Calculated properties

r²SCAN on HSE06 geometries gives a pair made of carbon replacing aluminum and gallium replacing aluminum in α-Al$_2$O$_3$ (q = 0, S = 1/2, approximately C1 symmetry) (remark: this charge is never the stable one) a net unpaired spin on all aluminum atoms combined of 0.04 electrons, a net unpaired spin on all carbon atoms combined of 0.68 electrons, a net unpaired spin on all gallium atoms combined of 0.01 electrons and a net unpaired spin on all oxygen atoms combined of 0.27 electrons.
DD-PBE0 on HSE06 geometries gives a pair made of boron replacing aluminum and zirconium replacing aluminum in wurtzite AlN (P6$_3$mc, no. 186) (defect charge -1, total spin 1, approximate point group Cs) (remark: sensitive to the k-mesh) a net unpaired spin on all aluminum atoms combined of 0.53 electrons, a net unpaired spin on all boron atoms combined of 0.02 electrons, a net unpaired spin on all nitrogen atoms combined of 0.48 electrons and a net unpaired spin on all zirconium atoms combined of 0.97 electrons.